Simulation summary

At the HSE06 level, PdTl3F6 in I4/m shows a max. abs. magnetic moment per Pd atom (within atomic spheres) of 0.60 Bohr magnetons and a max. abs. magnetic moment per F atom (within atomic spheres) of 0.11 Bohr magnetons. At the r2SCAN level, 193Ir Mössbauer spectroscopy of ordered LaIr2Sn1.5Ge0.5 in P-4m2 shows an average Mössbauer isomer shift (IS) referenced to iridium metal of -0.18 mm/s.